Calculated properties

Compound, Symmetry, System, Theory, Result
YRu3AlSn, P63/mmc, "+3.6% biaxial strain in the (0001) plane, other dimensions held", r2SCAN meta-GGA, average nearest-neighbor distance 2.739 Å; shortest Y–neighbor distance in the first coordination shell 3.339 Å; distance from yttrium to the furthest atom in its first coordination sphere 3.526 Å
BaLaNO, R3m, "-2.4% biaxial strain in the (0001) plane, other dimensions held", HSE06 hybrid DFT, average nearest-neighbor distance 2.569 Å; shortest La–neighbor distance in the first coordination shell 2.462 Å; distance from lanthanum to the furthest atom in its first coordination sphere 2.637 Å
SrLa2Cu3Ag3, P-62m, "uniaxial strain ∥ [11-20]: +1.6%, transverse dimensions constant", r2SCAN meta-GGA, average nearest-neighbor distance 2.824 Å; shortest La–neighbor distance in the first coordination shell 3.252 Å; distance from lanthanum to the furthest atom in its first coordination sphere 3.311 Å
La2Au4Zn2AlGa, C222, under +1.8% shear between [100] and [010], r2SCAN meta-GGA, average nearest-neighbor distance 2.724 Å; distance from lanthanum to the furthest atom in its first coordination sphere 3.549 Å
LiHfCoGe, F-43m, on the lattice of LiHfIrGe, DFT (PBEsol), average nearest-neighbor distance 2.678 Å; mean bond length between the Co site and its 8 nearest neighbours 2.678 Å
MnCo3, P-6m2, lattice parameters set to WCo3 values, DFT (PBEsol), average nearest-neighbor distance 2.491 Å; mean bond length between the Mn site and its 12 nearest neighbours 2.594 Å
AgF, -, "free-standing 2D crystal, biaxially strained in plane by -1%", r2SCAN meta-GGA, average nearest-neighbor distance 2.365 Å; vertical height h between the lowest and highest atoms 2.986 Å; shortest Ag–neighbor distance in the first coordination shell 2.365 Å; distance from silver to the furthest atom in its first coordination sphere 2.365 Å
PbMgSe2, Pmmn, +1.5% shear strain between [010] and [100], r²SCAN+rVV10, average nearest-neighbor distance 2.679 Å; shortest Mg–neighbor distance in the first coordination shell 2.566 Å; distance from magnesium to the furthest atom in its first coordination sphere 2.591 Å
W5Rh, P4/mmm, on the lattice of Cr5Rh, r2SCAN meta-GGA, average nearest-neighbor distance 2.574 Å; d_avg (W site to first-shell neighbours) 2.693 Å
Sr2NiAuAl4, Amm2, "(001) plane strained biaxially by -3%, remaining dimensions unchanged", r2SCAN meta-GGA, average nearest-neighbor distance 2.604 Å; shortest Al–neighbor distance in the first coordination shell 2.394 Å; distance from aluminum to the furthest atom in its first coordination sphere 2.949 Å
Sn2TiTe2Se4, C2/m, "(001) plane strained biaxially by -3%, remaining dimensions unchanged", r²SCAN+rVV10, average nearest-neighbor distance 2.638 Å; shortest Sn–neighbor distance in the first coordination shell 2.671 Å; distance from tin to the furthest atom in its first coordination sphere 2.876 Å
Ta2Re2STe7, P3m1, lattice parameters set to V2Re2STe7 values, r²SCAN+rVV10, average nearest-neighbor distance 2.685 Å; d_avg (Ta site to first-shell neighbours) 2.682 Å
BaV3O8, C2/m, lattice parameters set to CaV3O8 values, r2SCAN meta-GGA, average nearest-neighbor distance 1.776 Å; mean bond length between the Ba site and its 6 nearest neighbours 2.573 Å
Ce2AgAuSn2, P3m1, on the lattice of Ce2AgAuGe2, DFT (PBEsol), average nearest-neighbor distance 2.751 Å; mean bond length between the Sn site and its 3 nearest neighbours 2.640 Å
Y2Pt6Al, C2/m, "(001) plane strained biaxially by +1.5%, remaining dimensions unchanged", r2SCAN meta-GGA, average nearest-neighbor distance 2.605 Å; shortest Y–neighbor distance in the first coordination shell 2.993 Å; distance from yttrium to the furthest atom in its first coordination sphere 3.707 Å
YMn3Al3GaO12, R-3, 120-degree spin ordering, DFT (PBEsol), average nearest-neighbor distance 1.928 Å
MnCo2Pt8, C2/m, "(100) plane strained biaxially by -3%, remaining dimensions unchanged", DFT (PBEsol), average nearest-neighbor distance 2.593 Å; shortest Mn–neighbor distance in the first coordination shell 2.632 Å; distance from manganese to the furthest atom in its first coordination sphere 2.705 Å
CsVAs2Se7, C2, lattice parameters set to CsVAs2S7 values, DFT (PBEsol), average nearest-neighbor distance 2.486 Å; mean bond length between the Se site and its 2 nearest neighbours 2.432 Å
Ag2SnSbSe4, P2/m, "(001) plane strained biaxially by -3.6%, remaining dimensions unchanged", r2SCAN meta-GGA, average nearest-neighbor distance 2.773 Å; shortest Se–neighbor distance in the first coordination shell 2.754 Å; distance from selenium to the furthest atom in its first coordination sphere 2.839 Å
In6GaAs7, R3, lattice parameters set to In6GaP7 values, r2SCAN meta-GGA, average nearest-neighbor distance 2.490 Å; mean bond length between the As site and its 4 nearest neighbours 2.530 Å
Eu2CuAu3Sn4, C222, lattice parameters set to Eu2CuAu3Ge4 values, DFT (PBEsol), average nearest-neighbor distance 2.637 Å; mean bond length between the Sn site and its 5 nearest neighbours 2.535 Å
Ti2FeCo, P4/mmm, lattice parameters set to Ti2FeIr values, DFT (PBEsol), average nearest-neighbor distance 2.595 Å; mean bond length between the Co site and its 14 nearest neighbours 2.781 Å
Fe3CoPd2Ni6, P4mm, "(110) plane strained biaxially by +1.5%, remaining dimensions unchanged", r2SCAN meta-GGA, average nearest-neighbor distance 2.516 Å; shortest Pd–neighbor distance in the first coordination shell 2.565 Å; distance from palladium to the furthest atom in its first coordination sphere 2.705 Å
Pd4Cu3Ge, I4/mmm, "(001) plane strained biaxially by +2.4%, remaining dimensions unchanged", r2SCAN meta-GGA, average nearest-neighbor distance 2.633 Å; shortest Ge–neighbor distance in the first coordination shell 2.634 Å; distance from germanium to the furthest atom in its first coordination sphere 3.130 Å
Nb3Al, P4/mmm, under +1.5% shear between [110] and [001], r2SCAN meta-GGA, average nearest-neighbor distance 2.816 Å; shortest Nb–neighbor distance in the first coordination shell 2.814 Å; distance from niobium to the furthest atom in its first coordination sphere 3.394 Å
NbSn4S8Se2, P3m1, +3% shear strain between [11-20] and [0001], r²SCAN+rVV10, average nearest-neighbor distance 2.566 Å; shortest Se–neighbor distance in the first coordination shell 2.640 Å; distance from selenium to the furthest atom in its first coordination sphere 2.665 Å
MgAlInGeO6, R3, lattice parameters set to MgAlInSnO6 values, HSE06 hybrid DFT, average nearest-neighbor distance 1.966 Å; mean bond length between the Ge site and its 6 nearest neighbours 1.942 Å
Ta2Ir5Co, Amm2, "+1% biaxial strain in the (001) plane, other dimensions held", r2SCAN meta-GGA, average nearest-neighbor distance 2.700 Å; shortest Co–neighbor distance in the first coordination shell 2.693 Å; distance from cobalt to the furthest atom in its first coordination sphere 2.814 Å
Ti3Ni3PtSb4, Cm, lattice parameters set to Ti3Ni3PtBi4 values, r2SCAN meta-GGA, average nearest-neighbor distance 2.576 Å; d_avg (Sb site to first-shell neighbours) 2.822 Å
Ta4Pt5Pd, P4/mmm, lattice parameters set to V4Pt5Pd values, r2SCAN meta-GGA, average nearest-neighbor distance 2.696 Å; mean bond length between the Ta site and its 12 nearest neighbours 2.723 Å
monoclinic AlNbO4, C2/m, +1.5% shear strain between [100] and [010], HSE06 hybrid DFT, average nearest-neighbor distance 1.854 Å; shortest Nb–neighbor distance in the first coordination shell 1.780 Å; distance from niobium to the furthest atom in its first coordination sphere 2.305 Å
ZnIn2Se4, -, "free-standing 2D crystal, lattice parameters set to ZnIn2S4 values", DFT (PBEsol), average nearest-neighbor distance 2.520 Å; vertical height h between the lowest and highest atoms 10.39 Å; d_avg (Se site to first-shell neighbours) 2.544 Å